Calculations on AlAsSiS (P3m1, trigonal) (biaxially strained by +1% in the (0001) plane, cell otherwise fixed) with LAK yield an average electron effective mass of 0.59 m₀.
With LDA, we obtain for BaSBr (C2/m, monoclinic) an average electron effective mass of 0.71 m₀.
Calculations on C$_6$Al$_2$Cl$_{10}$N$_2$S$_4$ (P-1, triclinic) (+2% strain along the [001] axis, no transverse cell relaxation) with r²SCAN+D3(BJ) (remark: doubtful) yield an average electron effective mass of 2.33 m₀.
With PBEsol, we obtain for MnGa$_2$S$_2$Se$_2$ (P1, triclinic) an average electron effective mass of 0.75 m₀.
Calculations on ScSb$_2$O$_4$Cl (P4/mmm, tetragonal) with MGGAC yield an average electron effective mass of 0.29 m₀.
With rev-vdW-DF2, we obtain for Bi$_2$OS$_2$ (P4/nmm, tetragonal) an average electron effective mass of 0.21 m₀.
Calculations on SrCu$_2$Se$_2$ (C2/c, monoclinic) with PBEsol yield an average electron effective mass of 0.36 m₀.
With PBEsol, we obtain for SrPb$_4$O$_5$ (C2/m, monoclinic) (remark: doubtful) an average electron effective mass of 0.29 m₀.
With r2SCAN, we obtain for YAgTe$_2$ (C2/m, monoclinic) an average electron effective mass of 0.70 m₀.
With PBEsol, we obtain for Sc$_2$O$_3$ (C2/m, monoclinic) (+3.6% shear deformation between [001] and [010]) an average electron effective mass of 2.48 m₀.
With HSE06, we obtain for AlBNP (C2/m, monoclinic) (at a pressure of 10 GPa) an average electron effective mass of 0.49 m₀.
With vdW-DF3-opt1, we obtain for C$_8$H$_9$NTe (P-1, triclinic) an average electron effective mass of 1.15 m₀.
Calculations on 2H-SnS2 (P-3m1) (+1.2% shear strain between [1-100] and [11-20]) with HSE06+D3 yield an average electron effective mass of 0.45 m₀.
Calculations on Ba$_4$ZrSn$_2$RuO$_{12}$ (R-3m, rhombohedral) with PBEsol (remark: doubtful) yield an average electron effective mass of 4.44 m₀.
With PBEsol, we obtain for HgBi$_2$O$_4$ (C2/m, monoclinic) (remark: doubtful) an average electron effective mass of 1.01 m₀.
Calculations on C$_{10}$H$_{12}$O$_8$ (P-1, triclinic) with mBJ yield an average electron effective mass of 8.65 m₀.
With GLLB-SC, we obtain for C$_4$H$_6$I$_2$N$_2$Zn (Cmcm, orthorhombic) (at a pressure of 4 GPa) an average electron effective mass of 1.39 m₀.
With mTASK, we obtain for CF$_4$ (Cmc2$_1$, orthorhombic) (at a pressure of 2 GPa) an average electron effective mass of 0.84 m₀.
Calculations on C$_4$H$_6$O$_2$ (Fdd2, orthorhombic) with TM yield an average electron effective mass of 1.64 m₀.
With AM05, we obtain for MgZnMo$_2$O$_8$ (P2, monoclinic) (+0.75% shear deformation between [010] and [001]) (remark: doubtful: the differences between the cells may be largely numerical noise or rounding) an average electron effective mass of 1.29 m₀.
With HSE06+D3(BJ), we obtain for Se (C222$_1$, orthorhombic) (uniaxially strained by -3% along [010]) an average electron effective mass of 0.80 m₀.
With r²SCAN+rVV10, we obtain for ordered SnSe$_{0.5}$Te$_{0.5}$ (Pmn2$_1$, orthorhombic) (uniaxially strained by +0.8% along [100]) an average electron effective mass of 0.22 m₀.
Calculations on Cu$_2$C$_2$N$_2$SeS (Pm, monoclinic) with PBEsol yield an average electron effective mass of 1.69 m₀.
With HSE06, we obtain for Cr$_3$MnO$_8$ (Cm, monoclinic) an average electron effective mass of 0.64 m₀.
Calculations on GaBN$_2$ (P3m1, trigonal) (biaxially strained by +2% in the (0001) plane, cell otherwise fixed) with PBEsol yield an average electron effective mass of 0.35 m₀.
With rVV10+SOC, we obtain for RuF2Cl2 (Cmmm) (remark: not the ground state) an average electron effective mass of 2.27 m₀.
Calculations on As2Se3 (C2/m) (at 4.5 GPa) with r²SCAN+D3(BJ) yield an average electron effective mass of 0.20 m₀. Measurements on As2Se3 (phase not stated) at ambient pressure find an electron mass of 0.36 m_e.
With BLYP+D3, we obtain for NaLiZnS$_2$ (P3m1, trigonal) (biaxially strained by +1.5% in the (0001) plane, cell otherwise fixed) an average electron effective mass of 0.20 m₀.
Calculations on Ba3SnS4 (P4/mmm) with LDA yield an average electron effective mass of 0.22 m₀.
With HSE06, we obtain for MgBi2O4 (C2/m) (at 1.5 GPa) an average electron effective mass of 0.64 m₀.
Calculations on C$_{10}$H$_{12}$As$_2$O$_4$ (P-1, triclinic) with r²SCAN+D4 yield an average electron effective mass of 1.72 m₀.
Calculations on Ca$_3$PClBr$_2$ (P4/mmm, tetragonal) (using the Ca$_3$AsClBr$_2$ cell parameters) with r2SCAN yield an average electron effective mass of 0.44 m₀.